Computed values

the reaction Mo(OH)Cl4* → MoCl4* + OH* on Mo/N-terminated β-Mo2N(001) by harmonic transition-state theory on optB88-vdW//rev-vdW-DF2 (remark: the same calculation in rev-vdW-DF2 missed its lab check on barriers) → log₁₀ of the forward rate constant k_f (s⁻¹) at 200 °C 4.4, log₁₀ of the forward rate constant k_f (s⁻¹) at 300 °C 5.9, log₁₀ of the forward rate constant k_f (s⁻¹) at 400 °C 7.0, log10 of the reverse rate constant in s⁻¹ at 300 °C, per site at unit coverages 1.7
intermediate in the aqueous cleavage of the In-O bond of InF2(H2O)-OIn(OH)2(H2O) (a cluster model of In2O3) by HF with H3O⁺, 3 further explicit waters, etchant at 1 mol/L, its parts already together, a path on which the metal first binds the new group; at this point: with the bond whole and a new group other than water on the metal by ωB97M-V/SMD//B3LYP-D4 → Wiberg index of the scissile In–O bond to the leaving group 0.37, charge of the central In in Knizia's intrinsic atomic orbital scheme 1.65 e, net atomic charge of the leaving O from IAO population analysis -0.90 e
gaseous SnBrI3, name: bromotriiodotin by ωB97M-V//ωB97X-D3(BJ) → proportion of I 5p character in the extra electron's orbital in the optimised anion structure 56 %, proportion of Sn 5s character in the extra electron's orbital in the optimised anion structure 32 %, proportion of Br 4p character in the extra electron's orbital in the optimised anion structure 6 %, RMS orbital radius of the additional electron in the relaxed negative ion 2.9 Å
SiO2 on the polar faces of GaN, Si atom (bonded to 4 O at 1.59 to 1.76 Å; 1.8 Å from the defect's centre; 4.3 Å into the amorphous SiO2 from the interface at the Ga face (0001) of GaN) at an O vacancy (charge +2; 4.4 Å into the amorphous SiO2 from the interface at the Ga face (0001) of GaN) in a stack by PBEsol ΔSCF on HSE06 geometries (remark: atoms' shifts narrowly missed their lab check; one small model of the interface; includes a wider rearrangement of the stack; atoms move off their sites; the defect has rebonded away from its first site; the frozen core made Si's shifts 12% too large in test molecules) → E_B(Si 2p, with defect) − E_B(Si 2p, same atom without defect) 1.26 eV, Si 2p core-level shift in the initial-state approximation, with respect to the same atom in the absence of the defect 1.39 eV, final-state relaxation contribution to the Si 2p BE shift vs. the same atom with no defect -0.13 eV
dissociation of adsorbed CH3I into adsorbed CH3 and I on Ir(111) by optB88-vdW//rev-vdW-DF2 (remark: not checked against measurements) → energy of reaction with all species adsorbed separately -1.29 eV
N on O's site in amorphous In-Ga-Zn oxide (In:Ga:Zn = 2:1:3), at an O site originally bonded to Ga at 1.78 Å, Zn at 1.88 Å, Zn at 1.97 Å by HSE06 (relaxed in HSE06) (remark: a learned potential made the glass; not checked against measurements, and a related check on crystals missed; one site in one model) → (1+/0) charge transition level below the CBM 0.53 eV, (0/1-) charge transition level below the CBM 0.21 eV, (1+/1-) charge transition level above the VBM 1.92 eV, (1+/0) charge transition level above the VBM 1.76 eV, (0/1-) charge transition level above the VBM 2.07 eV
the reaction CH2CHC(CCH)CHC* + O* → CHCHC(CCH)CHC* + OH* on Ru(10-15) by optB88-vdW//rev-vdW-DF2 (remark: not checked against measurements) → energy of reaction with all species adsorbed separately 0.35 eV
β-Si3N4 (space group P63/m), Al on Si's site next to C on N's site, charge +1, spin 1/2, on the N site with 3 Si at a mean 1.73 Å, about C1 symmetry, nucleus: C with 1 N at 1.54 Å, 2 Si at 1.93 Å and 1 Al at 2.26 Å, part of the defect and with the most spin by r2SCAN on HSE06 geometries → Voronoi spin population of the atom 0.581 electrons
gas-phase dissociation GeH2(PMe3) → GeH2 + PMe3 by ωB97M-V//ωB97X-D3(BJ) (remark: not checked against measurements) → bond cleavage energy at 0 K 1.37 eV
c-BP, carbon interstitial, Δμ_i = 0 for all elements, relative to the elemental phases by rev-vdW-DF2 with HSE06 band edges (remark: a lower state may be missing; not checked against measurements) → formation energy ΔE_f with the Fermi level at the center of the bandgap 5.60 eV, lowest-formation-energy charge state at midgap 0.00 e
hydrogenated amorphous silicon carbon nitride (SiCN:H) with 39 at.% H (model composition Si36N22C28H54), one triplet O2 molecule, solute at rest in its lowest-energy site in one amorphous cell, centred 2.19 Å from the nearest atom of the solute-free host, minimum solute–host separation r(O–H) = 2.48 Å by r2SCAN+rVV10 (remark: the glass is a bond-switching model; the search can miss sites where the gas takes an electron or reacts) → q_Bader(molecule) -0.05 e, molecular spin moment ratio μ_mol/μ_free 0.98, intramolecular bond distance 1.226 Å, max. atomic displ. (host atoms) 0.46 Å, glass-network distortion energy ΔE_dist 0.03 eV
Al3Nb (space group I4/mmm), Nb vacancy, D022 structure by RPBE (remark: the same calculation in r2SCAN missed its lab check on diffusion in compounds) → effective formation energy at 300 °C and exact stoichiometry 1.62 eV
α-Al2O3 (space group R-3c), calcium dopant on an aluminum site by DD-RSH-CAM (remark: a lower state may be missing; a further charge may be stable; this method missed its lab check) → lowest value of q among the stable charge states -1 e
bare Co(0001), tetrakis(dimethylamido)hafnium adsorbed on a full inhibitor layer of bis(dimethylamino)dimethylsilane (bound by SiMe2(NMe2)2 → SiC6H17N2* + ½ H2; 0.7 per nm²), 1.47 nm² cell by optB88-vdW//r2SCAN+rVV10 (remark: not checked against measurements; the inhibitors move aside, over an unknown barrier) → molecular adsorption energy, E(surface + molecule) − E(surface) − E(molecule) -1.92 eV
reaction CHF2CHF2(g) + e⁻ → CHF2CF2⁻(g) + H(g), parent molecule: 1,1,2,2-tetrafluoroethane by B2GP-PLYP-D3(BJ)//ωB97X-D3(BJ) (remark: not checked against measurements) → thermodynamic threshold (T = 0 K) 2.78 eV
hydrolysis of a silicon nitride cage cluster (Si4(NH)6, SiH-NH at the reacting corner, H at the others) at that corner's Si–N bond in water with assistance from H3PO4, 3 additional explicit H₂O, etchant at 1 mol L⁻¹, associative reaction path by ωB97M-V/C-PCM//B3LYP-D4 (remark: this method missed its lab check; in ωB97M-V/SMD it lies below a neighboring minimum, so is no barrier from that side) → free energy of the second transition state (Si–N bond breaking and hydrogen transfer) with respect to the isolated reactants at 25 °C 2.0 kJ mol⁻¹